First-principles data

Calculations on a substrate-free layer, 0.78 nm thick, parallel to the (10-11) plane of TaSi2 [P6_222] (atomic layers: 20, termination: Si on both faces, as-cut spacing to next Si layer: 0.67 Å, temperature: 300 K, transport direction: [1-210]) with RPBE on rescaled r2SCAN geometries (remark: not checked against measurements) yield a ballistic conductance per unit width of 1.94 G₀/nm, a ballistic conductance normalised to cross-sectional area of 0.191 ×10¹⁵ S/m², a per-area ballistic conductance ratio (G/A)/(G/A)_bulk of 0.518 and a σ/σ_bulk (same constant τ) of 0.211.
Calculations on a Rh atom occupying an Al lattice site in Ni2Al3 [P-3m1] (lowest of the nonequivalent sites, elemental-reference or zero-vacancy-energy bounds for the rich limits, equilibrium with other compounds disregarded) with r²SCAN (remark: not checked against measurements) yield a solution energy of Rh under Ni-rich conditions, relative to bulk Rh of 0.20 eV and a solution energy of Rh under Al-rich conditions, relative to bulk Rh of 1.27 eV.
With transition-state theory on HSE06-D3(BJ)//r2SCAN+rVV10, we obtain for the ligand transfer F* + GeCl4 → Cl* + GeFCl3, which hands Cl to a top Hf atom (originally bonded to 5 F and 1 O) on a-HfO2 with 6.7 F/nm² (cell area 1.19 nm²) (remark: r2SCAN+rVV10 missed its lab check on barriers; one patch of a glass that a learned potential made; the barrier may be largely the molecule's release from another site; the products lie above the transition state; the surface is metastable, as it has a lower form) a log10 of the pseudo-first-order rate constant in s⁻¹ per free site, from the gas at 1 Torr and 150 °C of -2.5, a log10 of the pseudo-first-order rate constant in s⁻¹ per free site, from the gas at 1 Torr and 250 °C of -2.0, a log10 of the pseudo-first-order rate constant in s⁻¹ per free site, from the gas at 1 Torr and 350 °C of -1.6, a log10 of the unimolecular rate constant in s⁻¹ at 150 °C, adsorbed state to transition state of -0.1, a log10 of the unimolecular rate constant in s⁻¹ at 250 °C, adsorbed state to transition state of 2.1 and a log10 of the unimolecular rate constant in s⁻¹ at 350 °C, adsorbed state to transition state of 3.7.
Calculations on Cu on Al's site in rhombohedral LaAlO3 [R-3c] (net spin 1 μB at charge -1 and 0 μB at charge -2) with HSE (remark: such values missed their lab check) yield an energy released on relaxing charge state -1 from the equilibrium geometry of charge state -2 to its own of 1.19 eV, a Huang–Rhys S of the final charge state -1 after a vertical transition at the geometry of charge state -2 of 38, a ħω_eff, charge state q = -1, along the -1/-2 configuration coordinate of 25 meV, an energy released on relaxing charge state -2 from the equilibrium geometry of charge state -1 to its own of 1.18 eV, a Huang–Rhys S of the final charge state -2 after a vertical transition at the geometry of charge state -1 of 39 and a ħω_eff, charge state q = -2, along the -1/-2 configuration coordinate of 25 meV.
With rev-vdW-DF2, we obtain for SiH3CH3 adsorbed on Si-terminated tetragonal MoSi2(112) precovered with 3.6 (Cp) per nm² (1.65 nm² cell) (remark: the search may have missed a lower arrangement of the layer) an intramolecular C–H bond length of the adsorbed species of 1.10 Å, an intramolecular C–Si bond length of the adsorbed species of 1.88 Å and a longest Si-H bond length in the adsorbate of 1.50 Å.
Calculations on F on O's site next to Hf on Y's site in cubic Y2O3 [Ia-3] (charge -2, spin 1, on the Y site with 6 O at a mean 2.28 Å, about C1 symmetry, nucleus: F with 4 Y at 2.28 to 2.43 Å and 3 O at 2.56 to 2.61 Å, part of the defect, 4.16 Å from the atom with the most spin) with DD-PBE0 on HSE06 geometries yield a Fermi contact hyperfine constant for ¹⁹F of 19.9 MHz, an axial component b of the fluorine-19 hyperfine interaction (A∥ = a_iso + 2b) of 3.84 MHz and a ∫(ρ↑ − ρ↓) dV over the atom's Voronoi cell of 0.022 electrons.
With PBEsol ΔSCF on r2SCAN+rVV10 geometries, we obtain for a C atom (in C5HF6O2; bonded to H and 2 C, and to Si of the surface) of reacted hexafluoroacetylacetone (enol) (split into C5HF6O2 (on N and Si) and H (on N)) on pristine (0001) facet of β-phase Si3N4 (adsorption density 0.67 nm⁻²) (remark: its lab check passed, but had no case like this; the surface is metastable, as it has a lower form; other products may be lower) a binding energy Eb of the carbon 1s level with respect to the vacuum level of the surface without adsorbates (calibrated to one measured line) of 290.31 eV.
With DD-RSH-CAM, we obtain for a Cr atom occupying a Ga lattice site in luzonite Ga0.75Al0.25As (ordered phase of the alloy) (remark: this method missed its lab check on levels) an emission bandwidth at 300 K for electron capture by a center of charge 0 of 0.23 eV.
Calculations on Ta grain-boundary diffusion in the (10-13)[1-210] symmetric tilt GB of HCP Ru with RPBE (remark: the same calculation in r2SCAN missed its lab check) yield a relative energy of substitutional Ta, referenced to the most stable Ta state there of 0.00 eV and a ΔE(Ta_Ru–V_Ru) vs. the lowest-energy Ta configuration there of 1.88 eV.
Calculations on an O atom (bonded to 4 In; 3.05 Å from the defect) at interstitial H (charge +1; as a hydroxyl; nearest metals Zn at 2.4 Å, In at 2.6 Å, In at 2.8 Å, In at 2.9 Å and In at 3.0 Å) in amorphous InZnO_x (In/Zn = 2/1) with r²SCAN (remark: not checked against measurements; a learned potential made the glass; the structure isn't a minimum in HSE06; without the cell's charged background, about 0.2 eV higher per unit of positive charge; with the core hole its sign may differ) yield an O 1s binding energy shift in the initial-state approximation, relative to the O mean in the pristine film of -0.35 eV and a defect-induced initial-state shift in the O 1s binding energy of the same atom of -0.11 eV.
Calculations on gaseous WCl5(NiPr2) (name: pentachloro(diisopropylamido)tungsten) with binary-encounter-Bethe (BEB) theory on Hartree-Fock orbitals with an ωB97M-V threshold (remark: not checked against measurements) yield a peak total electron-impact ionisation cross-section of 35.6 Å² and an electron kinetic energy at the ionisation cross-section peak (E_peak) of 76 eV.
With r²SCAN, we obtain for a Ni atom occupying a Si lattice site in TiSi [Pnma] a Ni Bader charge of -1.39 e, a Ni magnetic moment of 0 Bohr magnetons, a defect relaxation volume of -0.1 Å3, a minimum Ni-Si distance of 2.26 Å and a minimum Ni-Ti distance of 2.54 Å.